The reaction Pb (adatom) + Ge (top layer) → Pb (top layer) + Ge (adatom) (incorporation of an adatom) on clean Si(001)-2×1, with its top layer of Ge (2.36 nm² cell) was studied in r2SCAN+rVV10 (remark: not checked against measurements), where its incorporation energy (negative if favourable) equals 0.35 eV. The reaction Ga (adatom) + Al (top layer) → Ga (top layer) + Al (adatom) (incorporation of an adatom) on clean (10-10) face of AlN (1.23 nm² cell) was studied in RPBE//r2SCAN+rVV10 (remark: not checked against measurements), where its incorporation energy (negative if favourable) equals 1.57 eV. Within r2SCAN+rVV10, the reaction As (adatom) + Si (top layer) → As (top layer) + Si (adatom) (incorporation of an adatom) on clean Si(001)-2×1, strained by −1.5% in its plane (2.29 nm² cell) (remark: not checked against measurements) is found to have an incorporation energy (negative if favourable) of -0.44 eV. Within HSE06-D3(BJ)//r2SCAN+rVV10, the reaction Ge (adatom) + Si (top layer) → Ge (top layer) + Si (adatom) (incorporation of an adatom) on biaxially strained (−1.5%) clean Si(001)-(2×1) (2.29 nm² cell) (remark: not checked against measurements) is found to have an incorporation energy (negative if favourable) of 0.05 eV. The reaction Zn (adatom) + In (top layer) → Zn (top layer) + In (adatom) (incorporation of an adatom) on clean (10-10) face of InN (1.61 nm² cell) was studied in RPBE//r2SCAN+rVV10 (remark: not checked against measurements), where its incorporation energy (negative if favourable) equals -0.81 eV. Within HSE06-D3(BJ)//r2SCAN+rVV10, the reaction Al (adatom) + Ga (top layer) → Al (top layer) + Ga (adatom) (incorporation of an adatom) on clean (110) face of GaAs (1.35 nm² cell) (remark: not checked against measurements; includes a rearrangement of the surface) is found to have an incorporation energy (negative if favourable) of -0.67 eV. The reaction Sb (adatom) + Si (top layer) → Sb (top layer) + Si (adatom) (incorporation of an adatom) on biaxially strained (+1.5%) clean Si(001)-(2×1) (2.44 nm² cell) was studied in HSE06-D3(BJ)//r2SCAN+rVV10 (remark: not checked against measurements), where its incorporation energy (negative if favourable) equals -0.31 eV. Within HSE06-D3(BJ)//r2SCAN+rVV10, the reaction Be (adatom) + Al (top layer) → Be (top layer) + Al (adatom) (incorporation of an adatom) on clean (10-10) face of AlN (1.23 nm² cell) (remark: not checked against measurements) is found to have an incorporation energy (negative if favourable) of -0.55 eV. The reaction Sn (adatom) + Si (top layer) → Sn (top layer) + Si (adatom) (incorporation of an adatom) on clean Si(001)-2×1, strained by +3.0% in its plane (2.51 nm² cell) was studied in HSE06-D3(BJ)//r2SCAN+rVV10 (remark: not checked against measurements; includes a rearrangement of the surface), where its incorporation energy (negative if favourable) equals 0.00 eV. Within HSE06-D3(BJ)//r2SCAN+rVV10, the reaction Ga (adatom) + In (top layer) → Ga (top layer) + In (adatom) (incorporation of an adatom) on clean (11-20) face of InN (1.40 nm² cell) (remark: not checked against measurements; includes a rearrangement of the surface; its electronic state is in doubt) is found to have an incorporation energy (negative if favourable) of -1.49 eV. The reaction Si (adatom) + Ga (top layer) → Si (top layer) + Ga (adatom) (incorporation of an adatom) on clean (10-10) face of GaN (1.32 nm² cell) was studied in HSE06-D3(BJ)//r2SCAN+rVV10 (remark: not checked against measurements), where its incorporation energy (negative if favourable) equals -1.62 eV. The reaction N (adatom) + Ge (top layer) → N (top layer) + Ge (adatom) (incorporation of an adatom) on clean Si(001)-2×1, with its top layer of Ge (2.36 nm² cell) was studied in HSE06-D3(BJ)//r2SCAN+rVV10 (remark: not checked against measurements), where its incorporation energy (negative if favourable) equals -1.23 eV. The reaction As (adatom) + Sb (top layer) → As (top layer) + Sb (adatom) (incorporation of an adatom) on clean Si(001)-2×1 whose outermost atomic layer is Sb (2.36 nm² cell) was studied in HSE06-D3(BJ)//r2SCAN+rVV10 (remark: not checked against measurements), where its incorporation energy (negative if favourable) equals -0.49 eV. The reaction Be (adatom) + Ga (top layer) → Be (top layer) + Ga (adatom) (incorporation of an adatom) on clean (11-20) face of GaN (1.14 nm² cell) was studied in ωB97M-V//r2SCAN+rVV10 (remark: not checked against measurements), where its incorporation energy (negative if favourable) equals -1.93 eV. Within r2SCAN+rVV10, the reaction P (adatom) + As (top layer) → P (top layer) + As (adatom) (incorporation of an adatom) on clean (110) face of GaAs (1.35 nm² cell) (remark: not checked against measurements) is found to have an incorporation energy (negative if favourable) of -0.15 eV. Within RPBE//r2SCAN+rVV10, the reaction Ge (adatom) + In (top layer) → Ge (top layer) + In (adatom) (incorporation of an adatom) on clean (10-10) face of InN (1.61 nm² cell) (remark: not checked against measurements; includes a rearrangement of the surface) is found to have an incorporation energy (negative if favourable) of -1.12 eV. Within RPBE//r2SCAN+rVV10, the reaction P (adatom) + Si (top layer) → P (top layer) + Si (adatom) (incorporation of an adatom) on biaxially strained (+3.0%) clean Si(001)-(2×1) (2.51 nm² cell) (remark: not checked against measurements; a bare dimer is flat rather than buckled in some state; its electronic state is in doubt; on this stretched face a flat dimer may be lower) is found to have an incorporation energy (negative if favourable) of -0.18 eV. Within HSE06-D3(BJ)//r2SCAN+rVV10, the reaction Si (adatom) + In (top layer) → Si (top layer) + In (adatom) (incorporation of an adatom) on clean (10-10) face of InN (1.61 nm² cell) (remark: not checked against measurements; its electronic state is in doubt) is found to have an incorporation energy (negative if favourable) of -2.74 eV. Within RPBE//r2SCAN+rVV10, the reaction Al (adatom) + Si (top layer) → Al (top layer) + Si (adatom) (incorporation of an adatom) on biaxially strained (−3.0%) clean Si(001)-(2×1) (2.22 nm² cell) (remark: not checked against measurements; includes a rearrangement of the surface) is found to have an incorporation energy (negative if favourable) of 0.04 eV. Within rev-vdW-DF2//r2SCAN+rVV10, the reaction Sc (adatom) + Al (top layer) → Sc (top layer) + Al (adatom) (incorporation of an adatom) on clean (11-20) face of AlN (1.07 nm² cell) (remark: not checked against measurements; includes a rearrangement of the surface) is found to have an incorporation energy (negative if favourable) of -1.44 eV. Within RPBE//r2SCAN+rVV10, the reaction C (adatom) + As (top layer) → C (top layer) + As (adatom) (incorporation of an adatom) on clean Si(001)-2×1, with its top layer of As (2.36 nm² cell) (remark: not checked against measurements) is found to have an incorporation energy (negative if favourable) of -0.74 eV. The reaction Be (adatom) + In (top layer) → Be (top layer) + In (adatom) (incorporation of an adatom) on clean (10-10) face of InN (1.61 nm² cell) was studied in HSE06-D3(BJ)//r2SCAN+rVV10 (remark: not checked against measurements; a carrier lies partly on the slab's underside; its electronic state is in doubt), where its incorporation energy (negative if favourable) equals -1.79 eV. Within RPBE//r2SCAN+rVV10, the reaction S (adatom) + Si (top layer) → S (top layer) + Si (adatom) (incorporation of an adatom) on clean Si(001)-2×1, strained by +1.5% in its plane (2.44 nm² cell) (remark: not checked against measurements) is found to have an incorporation energy (negative if favourable) of 0.82 eV. The reaction P (adatom) + Ge (top layer) → P (top layer) + Ge (adatom) (incorporation of an adatom) on clean Si(001)-2×1 whose outermost atomic layer is Ge (2.36 nm² cell) was studied in rev-vdW-DF2//r2SCAN+rVV10 (remark: not checked against measurements), where its incorporation energy (negative if favourable) equals -0.57 eV. The reaction In (adatom) + Ge (top layer) → In (top layer) + Ge (adatom) (incorporation of an adatom) on clean Si(001)-2×1 whose outermost atomic layer is Ge (2.36 nm² cell) was studied in RPBE//r2SCAN+rVV10 (remark: not checked against measurements), where its incorporation energy (negative if favourable) equals 0.59 eV. The reaction Mg (adatom) + Al (top layer) → Mg (top layer) + Al (adatom) (incorporation of an adatom) on clean (11-20) face of AlN (1.07 nm² cell) was studied in ωB97M-V//r2SCAN+rVV10 (remark: not checked against measurements), where its incorporation energy (negative if favourable) equals 0.54 eV. Within RPBE//r2SCAN+rVV10, the reaction Ge (adatom) + As (top layer) → Ge (top layer) + As (adatom) (incorporation of an adatom) on clean Si(001)-2×1 whose outermost atomic layer is As (2.36 nm² cell) (remark: not checked against measurements; includes a rearrangement of the surface) is found to have an incorporation energy (negative if favourable) of 0.53 eV. The reaction S (adatom) + Sb (top layer) → S (top layer) + Sb (adatom) (incorporation of an adatom) on clean Si(001)-2×1 whose outermost atomic layer is Sb (2.36 nm² cell) was studied in ωB97M-V//r2SCAN+rVV10 (remark: not checked against measurements), where its incorporation energy (negative if favourable) equals 0.20 eV. Within RPBE//r2SCAN+rVV10, the reaction Ga (adatom) + Ge (top layer) → Ga (top layer) + Ge (adatom) (incorporation of an adatom) on clean Si(001)-2×1 whose outermost atomic layer is Ge (2.36 nm² cell) (remark: not checked against measurements) is found to have an incorporation energy (negative if favourable) of 0.11 eV. The reaction B (adatom) + Ge (top layer) → B (top layer) + Ge (adatom) (incorporation of an adatom) on bare germanium (001) wafer surface, 2×1 reconstructed (2.56 nm² cell) was studied in HSE06-D3(BJ)//r2SCAN+rVV10 (remark: not checked against measurements; includes a rearrangement of the surface), where its incorporation energy (negative if favourable) equals -0.94 eV. The reaction Sn (adatom) + Sb (top layer) → Sn (top layer) + Sb (adatom) (incorporation of an adatom) on clean Si(001)-2×1, with its top layer of Sb (2.36 nm² cell) was studied in HSE06-D3(BJ)//r2SCAN+rVV10 (remark: not checked against measurements; includes a rearrangement of the surface), where its incorporation energy (negative if favourable) equals 0.77 eV. The reaction N (adatom) + Si (top layer) → N (top layer) + Si (adatom) (incorporation of an adatom) on biaxially strained (+1.5%) clean Si(001)-(2×1) (2.44 nm² cell) was studied in RPBE//r2SCAN+rVV10 (remark: not checked against measurements; a bare dimer is flat rather than buckled in some state; on this stretched face a flat dimer may be lower), where its incorporation energy (negative if favourable) equals 0.10 eV.